DFT results

Formula & Symmetry & Theory & Voigt–Reuss–Hill shear modulus [GPa] & E$_{VRH}$ [GPa] & Hill-averaged Poisson ratio \\
\hline
monoclinic C$_{3}$BrN & P2$_{1}$/m & PBEsol+D3 & 11.61 & 29.83 & 0.284 \\